First-principles data

r2SCAN meta-GGA gives CaMg₃Te₄ (calcium magnesium telluride) in P4̄3m, No. 215 a magnetization M of 0.00 Bohr magnetons per atom.

DFT (PBE) predicts that Li2NdSi2 in P4/mmm (remark: 4f moments left out) has a magnetization M of 0.00 Bohr magnetons per atom.